Computed values

Compound & Case & Functional & Remark & Result \\
\hline
amorphous InGaZnO4 & H atom (neighbours Zn at 1.85 Å (which has 4 O); nearest O at 2.37 and 2.59 Å) with the most spin in its sphere at interstitial H (charge 0; as H on metal; nearest metals Zn at 1.9 Å, In at 2.7 Å, Ga at 2.9 Å, Ga at 3.2 Å and In at 3.2 Å) & HSE06 on r2SCAN geometries & a learned potential made the glass; the structure isn't a minimum in HSE06; this form is never the stable one in HSE06 & isotropic hyperfine coupling a_iso(¹H) 1153 MHz; smallest-magnitude principal value of the ¹H hyperfine tensor 1148 MHz; middle eigenvalue of the ¹H hyperfine matrix (ordered by magnitude) 1155 MHz; ¹H hyperfine coupling tensor principal component (largest in magnitude) 1156 MHz \\
amorphous phase of In-Ga-Zn-O with 3:1:2 cation stoichiometry & H atom (neighbours Zn at 1.68 Å (which has 3 O), Zn at 1.79 Å (4 O); nearest O at 2.58 and 2.59 Å) at interstitial H (charge 0; as H on metal; nearest metals Zn at 1.7 Å, Zn at 1.8 Å, Zn at 3.0 Å, In at 3.6 Å and In at 3.7 Å) & HSE06 on r2SCAN geometries & a learned potential made the glass; the structure isn't a minimum in HSE06; this form is never the stable one in HSE06 & isotropic hyperfine coupling a_iso(¹H) 442 MHz; smallest-magnitude principal value of the ¹H hyperfine tensor 440 MHz; middle eigenvalue of the ¹H hyperfine matrix (ordered by magnitude) 442 MHz; ¹H hyperfine coupling tensor principal component (largest in magnitude) 445 MHz \\
amorphous In-Ga-Zn oxide (In:Ga:Zn = 4:2:3) & H atom (neighbours Ga at 1.59 Å (which has 3 O); nearest O at 2.50 and 2.60 Å) at an O vacancy holding one H (charge 0; as H on metal; the missing O was bonded to 1 In, 1 Ga and 2 Zn; nearest metals In at 1.7 Å, In at 2.2 Å, In at 2.3 Å, Zn at 2.9 Å and Ga at 3.4 Å) & LAK on r2SCAN geometries & not checked against measurements; a learned potential made the glass; this form is never the stable one in HSE06 & isotropic hyperfine coupling a_iso(¹H) 4.6 MHz; smallest-magnitude principal value of the ¹H hyperfine tensor 3.4 MHz; middle eigenvalue of the ¹H hyperfine matrix (ordered by magnitude) 4.0 MHz; ¹H hyperfine coupling tensor principal component (largest in magnitude) 6.5 MHz \\
amorphous phase of In-Ga-Zn-O with 1:3:2 cation stoichiometry & H atom (neighbours Zn at 1.80 Å (which has 3 O); nearest O at 2.08 and 2.75 Å) with the most spin in its sphere at an O vacancy holding two H (charge +1; as two H on metals; the missing O was bonded to 1 In, 1 Ga and 2 Zn; nearest metals Ga at 1.7 Å, Zn at 1.9 Å, Zn at 2.3 Å, In at 2.8 Å and Zn at 3.5 Å) & LAK on r2SCAN geometries & a learned potential made the glass; this form is never the stable one in HSE06 & isotropic hyperfine coupling a_iso(¹H) 1085 MHz; smallest-magnitude principal value of the ¹H hyperfine tensor 1080 MHz; middle eigenvalue of the ¹H hyperfine matrix (ordered by magnitude) 1086 MHz; ¹H hyperfine coupling tensor principal component (largest in magnitude) 1090 MHz \\
amorphous oxide of Ga and Zn in the atomic ratio 5:1 & H that isn't a hydroxyl's at an O vacancy holding one H (charge 0; with one electron trapped on metals) & HSE06 on r2SCAN geometries & not checked against measurements; a learned potential made the glass; such forms are almost never the stable ones; some sites may ionize in a larger cell; some sites aren't minima in HSE06 & isotropic ¹H hyperfine coupling (mean over the 3 sites where it's bonded to 1 Ga and 1 Zn) 91 MHz \\
amorphous oxide of In and Zn in the atomic ratio 1:2 & H that isn't a hydroxyl's at an O vacancy holding one H (charge 0; with one electron trapped on metals) & LAK on r2SCAN geometries & not checked against measurements; a learned potential made the glass; such forms are almost never the stable ones; most sites may ionize in a larger cell & average isotropic ¹H hyperfine coupling constant over 5 sites 13 MHz; A_iso(¹H) (min. of 5 sites) 9 MHz; max. a_iso(¹H) over 5 sites 27 MHz; SD (1σ) of ¹H a_iso over 5 sites 8.00 MHz \\
amorphous phase of In-Ga-Zn-O with 3:1:1 cation stoichiometry & H atom (neighbours Zn at 1.82 Å (which has 3 O), Zn at 1.98 Å (4 O); nearest O at 2.49 and 2.70 Å) with the most spin in its sphere at an O vacancy holding two H (charge +1; as two H on metals; the missing O was bonded to 1 In and 3 Zn; nearest metals Zn at 2.0 Å, Zn at 2.1 Å, In at 2.2 Å, Zn at 2.8 Å and Zn at 3.3 Å) & LAK on r2SCAN geometries & a learned potential made the glass; the structure isn't a minimum in HSE06; this form is never the stable one in HSE06 & isotropic hyperfine coupling a_iso(¹H) 553 MHz; smallest-magnitude principal value of the ¹H hyperfine tensor 551 MHz; middle eigenvalue of the ¹H hyperfine matrix (ordered by magnitude) 552 MHz; ¹H hyperfine coupling tensor principal component (largest in magnitude) 555 MHz \\
amorphous phase of In-Ga-Zn-O with 1:1:4 cation stoichiometry & H atom (neighbours Zn at 1.57 Å (which has 3 O), In at 1.95 Å (4 O); nearest O at 2.34 and 2.54 Å) at an O vacancy holding one H (charge 0; as H on metal; the missing O was bonded to 2 In and 2 Zn; nearest metals In at 1.9 Å, In at 2.2 Å, Zn at 2.3 Å, Zn at 2.5 Å and In at 3.5 Å) & r²SCAN & not checked against measurements; a learned potential made the glass; it may ionize in a larger cell; this form is never the stable one in HSE06 & isotropic hyperfine coupling a_iso(¹H) 6.3 MHz; smallest-magnitude principal value of the ¹H hyperfine tensor 4.9 MHz; middle eigenvalue of the ¹H hyperfine matrix (ordered by magnitude) 5.6 MHz; ¹H hyperfine coupling tensor principal component (largest in magnitude) 8.5 MHz \\
amorphous In-Ga-Zn oxide (In:Ga:Zn = 1:3:6) & H that isn't a hydroxyl's at interstitial H (charge 0; with a neutral H atom or a hole on O) & LAK on r2SCAN geometries & a learned potential made the glass; such forms are almost never the stable ones; some sites aren't minima in HSE06; most sites ionize in HSE06 & average isotropic ¹H hyperfine coupling constant over 11 sites 733 MHz; A_iso(¹H) (min. of 11 sites) 293 MHz; max. a_iso(¹H) over 11 sites 1140 MHz; SD (1σ) of ¹H a_iso over 11 sites 251 MHz \\
amorphous oxide of In and Zn in the atomic ratio 1:3 & H atom (neighbours Zn at 1.63 Å (which has 3 O), Zn at 1.86 Å (3 O), In at 2.30 Å (5 O); nearest O at 2.76 and 2.89 Å; H at 1.98 Å) at an O vacancy holding two H (charge +1; as two H on metals; the missing O was bonded to 1 In and 3 Zn; nearest metals Zn at 1.9 Å, Zn at 2.1 Å, Zn at 2.2 Å, In at 2.4 Å and Zn at 3.0 Å) & r²SCAN & a learned potential made the glass; the structure isn't a minimum in HSE06; this form is never the stable one in HSE06 & isotropic hyperfine coupling a_iso(¹H) 202 MHz; smallest-magnitude principal value of the ¹H hyperfine tensor 200 MHz; middle eigenvalue of the ¹H hyperfine matrix (ordered by magnitude) 201 MHz; ¹H hyperfine coupling tensor principal component (largest in magnitude) 205 MHz \\
amorphous oxide of In and Ga in the atomic ratio 1:2 & H atom (neighbours Ga at 1.68 Å (which has 4 O), Ga at 1.70 Å (4 O); nearest O at 2.47 and 2.52 Å) at an O vacancy holding one H (charge 0; as H on metal; the missing O was bonded to 1 In and 2 Ga; nearest metals Ga at 1.6 Å, Ga at 1.7 Å, In at 2.9 Å, Ga at 3.1 Å and Ga at 3.2 Å) & HSE06 on r2SCAN geometries & not checked against measurements; a learned potential made the glass; this form is never the stable one in HSE06 & isotropic hyperfine coupling a_iso(¹H) 7.1 MHz; smallest-magnitude principal value of the ¹H hyperfine tensor 6.4 MHz; middle eigenvalue of the ¹H hyperfine matrix (ordered by magnitude) 6.5 MHz; ¹H hyperfine coupling tensor principal component (largest in magnitude) 8.6 MHz \\
amorphous Ga2O3 & H atom (nearest O at 0.979 and 2.42 Å; its O has Ga at 2.11 Å (which has 5 O), Ga at 2.13 Å (5 O), Ga at 2.24 Å (6 O)) at interstitial H (charge 0; as a hydroxyl; nearest metals Ga at 2.2 Å, Ga at 2.6 Å, Ga at 2.7 Å, Ga at 2.7 Å and Ga at 2.7 Å) & HSE06 on r2SCAN geometries & not checked against measurements; a learned potential made the glass; this form is never the stable one in HSE06 & isotropic hyperfine coupling a_iso(¹H) -21.5 MHz; smallest-magnitude principal value of the ¹H hyperfine tensor 14.5 MHz; middle eigenvalue of the ¹H hyperfine matrix (ordered by magnitude) -36.4 MHz; ¹H hyperfine coupling tensor principal component (largest in magnitude) -42.5 MHz \\
amorphous phase of In-Ga-Zn-O with 1:1:2 cation stoichiometry & H atom (neighbours Zn at 1.67 Å (which has 3 O), Zn at 1.68 Å (4 O); nearest O at 2.91 and 2.95 Å) at an O vacancy holding one H (charge 0; as H on metal; the missing O was bonded to 1 In and 2 Zn; nearest metals Zn at 1.8 Å, Zn at 2.2 Å, Zn at 2.8 Å, In at 3.0 Å and Zn at 3.3 Å) & LAK on r2SCAN geometries & not checked against measurements; a learned potential made the glass; it may ionize in a larger cell; this form is never the stable one in HSE06 & isotropic hyperfine coupling a_iso(¹H) 32.8 MHz; smallest-magnitude principal value of the ¹H hyperfine tensor 30.7 MHz; middle eigenvalue of the ¹H hyperfine matrix (ordered by magnitude) 31.0 MHz; ¹H hyperfine coupling tensor principal component (largest in magnitude) 36.8 MHz \\
amorphous phase of In-Ga-Zn-O with 1:2:1 cation stoichiometry & H atom (no metal; nearest O at 2.10 and 2.52 Å) with the most spin in its sphere at interstitial H (charge 0; as unbonded H; nearest metals Zn at 2.3 Å, Ga at 2.5 Å, Zn at 2.7 Å, Ga at 2.7 Å and In at 2.7 Å) & HSE06 on r2SCAN geometries & a learned potential made the glass; this form is never the stable one in HSE06 & isotropic hyperfine coupling a_iso(¹H) 1263 MHz; smallest-magnitude principal value of the ¹H hyperfine tensor 1258 MHz; middle eigenvalue of the ¹H hyperfine matrix (ordered by magnitude) 1265 MHz; ¹H hyperfine coupling tensor principal component (largest in magnitude) 1267 MHz \\
amorphous oxide of In and Zn in the atomic ratio 5:1 & H atom (neighbours Zn at 1.85 Å (which has 4 O); nearest O at 2.18 and 2.38 Å) with the most spin in its sphere at interstitial H (charge 0; as H on metal; nearest metals Zn at 1.9 Å, Zn at 2.8 Å, Zn at 3.0 Å, In at 3.0 Å and In at 3.1 Å) & HSE06 on r2SCAN geometries & a learned potential made the glass; this form is never the stable one in HSE06 & isotropic hyperfine coupling a_iso(¹H) 1155 MHz; smallest-magnitude principal value of the ¹H hyperfine tensor 1151 MHz; middle eigenvalue of the ¹H hyperfine matrix (ordered by magnitude) 1156 MHz; ¹H hyperfine coupling tensor principal component (largest in magnitude) 1158 MHz \\
amorphous In-Ga-Zn oxide (In:Ga:Zn = 2:1:2) & H atom (neighbours Zn at 1.68 Å (which has 4 O), Ga at 1.99 Å (4 O); nearest O at 2.15 and 2.41 Å) with the most spin in its sphere at interstitial H (charge 0; as H on metal; nearest metals Zn at 1.7 Å, Ga at 2.0 Å, In at 2.9 Å, In at 3.0 Å and Ga at 3.2 Å) & LAK on r2SCAN geometries & a learned potential made the glass; the structure isn't a minimum in HSE06; this form is never the stable one in HSE06 & isotropic hyperfine coupling a_iso(¹H) 759 MHz; smallest-magnitude principal value of the ¹H hyperfine tensor 756 MHz; middle eigenvalue of the ¹H hyperfine matrix (ordered by magnitude) 760 MHz; ¹H hyperfine coupling tensor principal component (largest in magnitude) 762 MHz \\
amorphous phase of In-Ga-Zn-O with 1:4:1 cation stoichiometry & H atom (nearest O at 0.995 and 2.49 Å; its O has Zn at 1.89 Å (which has 4 O), Ga at 2.03 Å (5 O), Ga at 2.29 Å (5 O)) at interstitial H (charge 0; as a hydroxyl; nearest metals Ga at 2.1 Å, Ga at 2.4 Å, Zn at 2.4 Å, Ga at 2.6 Å and Ga at 3.3 Å) & LAK on r2SCAN geometries & not checked against measurements; a learned potential made the glass; it may ionize in a larger cell; this form is never the stable one in HSE06 & isotropic hyperfine coupling a_iso(¹H) -15.2 MHz; smallest-magnitude principal value of the ¹H hyperfine tensor 39.6 MHz; middle eigenvalue of the ¹H hyperfine matrix (ordered by magnitude) -42.4 MHz; ¹H hyperfine coupling tensor principal component (largest in magnitude) -42.7 MHz \\
amorphous phase of In-Ga-Zn-O with 2:3:1 cation stoichiometry & H atom (neighbours Zn at 1.75 Å (which has 4 O), Ga at 2.19 Å (4 O); nearest O at 2.02 and 2.40 Å) at interstitial H (charge 0; as H on metal; nearest metals Zn at 1.8 Å, Ga at 2.2 Å, In at 2.5 Å, Ga at 3.2 Å and Ga at 3.4 Å) & HSE06 on r2SCAN geometries & a learned potential made the glass; the structure isn't a minimum in HSE06; this form is never the stable one in HSE06 & isotropic hyperfine coupling a_iso(¹H) 787 MHz; smallest-magnitude principal value of the ¹H hyperfine tensor 785 MHz; middle eigenvalue of the ¹H hyperfine matrix (ordered by magnitude) 787 MHz; ¹H hyperfine coupling tensor principal component (largest in magnitude) 790 MHz \\
amorphous Ga-Zn oxide (Ga:Zn = 1:1) & H atom (neighbours Ga at 1.62 Å (which has 3 O), Zn at 1.93 Å (3 O); nearest O at 2.77 and 2.92 Å) at an O vacancy holding one H (charge 0; as H on metal; the missing O was bonded to 2 Ga and 1 Zn; nearest metals Zn at 1.8 Å, Ga at 1.9 Å, Ga at 2.1 Å, Zn at 3.4 Å and Ga at 3.5 Å) & HSE06 on r2SCAN geometries & not checked against measurements; a learned potential made the glass; this form is never the stable one in HSE06 & isotropic hyperfine coupling a_iso(¹H) 61.8 MHz; smallest-magnitude principal value of the ¹H hyperfine tensor 53.5 MHz; middle eigenvalue of the ¹H hyperfine matrix (ordered by magnitude) 55.8 MHz; ¹H hyperfine coupling tensor principal component (largest in magnitude) 76.2 MHz \\
amorphous phase of In-Ga-Zn-O with 3:2:1 cation stoichiometry & H atom (neighbours Zn at 1.74 Å (which has 3 O), Ga at 1.76 Å (4 O); nearest O at 2.54 and 2.63 Å) at an O vacancy holding one H (charge 0; as H on metal; the missing O was bonded to 1 In, 1 Ga and 1 Zn; nearest metals Ga at 1.9 Å, In at 2.0 Å, Zn at 2.3 Å, In at 2.8 Å and Ga at 3.0 Å) & LAK on r2SCAN geometries & not checked against measurements; a learned potential made the glass; it may ionize in a larger cell; this form is never the stable one in HSE06 & isotropic hyperfine coupling a_iso(¹H) 43.8 MHz; smallest-magnitude principal value of the ¹H hyperfine tensor 38.3 MHz; middle eigenvalue of the ¹H hyperfine matrix (ordered by magnitude) 39.5 MHz; ¹H hyperfine coupling tensor principal component (largest in magnitude) 53.6 MHz \\